Ce1 Mg1 Ni4 [F-43m, No. 216], Li_Mg defect, 1 in 8 | optPBE-vdW | maximum atom-resolved spin moment: 0.052 μB
ordered Sb2Se0.5Te2.5(100) slab [Imm2, No. 44], 6.5 Å film | r²SCAN+D4 | WF: 4.64 eV
Al2 La3 Mg1(110) slab [P4/mmm, No. 123], 7.9 Å film | HSE06 | density of states within about 0.2 eV of the Fermi energy: 0.870 states/eV per atom
ordered PdIn0.5Ga0.5(110) slab [P4/mmm, No. 123], 4.3 Å film | PBEsol | surface energy γ: 1.05 J/m^2
CoNi [Pmmn], neutral Co vacancy (next to 5 Co and 7 Ni), 24-atom cell, Ni-rich | PBEsol | formation enthalpy: 1.88 eV
Na2 O6 Si1 Te1 [R3, No. 146], F_O defect (4-fold site), 1 in 24 | r²SCAN+rVV10 | net spin magnetisation per cell: 1 μB | maximum atom-resolved spin moment: 0.180 μB
Hf1 Nb6 Ta1 [Amm2, No. 38], neutral V_Nb defect (site 4 of 4), 32-atom cell, from the pure elements | r²SCAN+SOC (remark: doubtful: it includes the strain energy of another functional's geometry) | formation enthalpy: 2.59 eV
antimony trisulfide, neutral Sb_S defect (3-fold site) in a sheet, 30-atom cell, Sb-rich | PET-OMat-S (machine-learned potential) | formation enthalpy: 0.99 eV
β-strontium orthosilicate [P21/c, No. 14], Mg_Si defect, 1 in 4 | r2SCAN | net spin magnetisation per cell: 2 μB | maximum atom-resolved spin moment: 0.609 μB
Al4 Ga1 N6 Sc1 [P3m1, No. 156], O_N defect (site 2 of 6), 1 in 24 | TPSS (remark: doubtful: the moment doesn't fit the electron count, so bands are partly filled on this k-mesh) | computed largest E_g near the Fermi energy: 2.666 eV | computed electronic gap between occupied and empty levels: 0.000 eV
NbVCu2Ge4 [P4mm], Ta substituting for V, 1 in 4 | HSE06 (remark: doubtful: the cell isn't fully relaxed) | ΔE_sub: -0.22 eV
As3 Hf1 La1 Zn1 [P21/m, No. 11], neutral V_La defect, 24-atom cell | optB88-vdW | density of states within about 0.4 eV of the Fermi energy: 0.326 states/eV per atom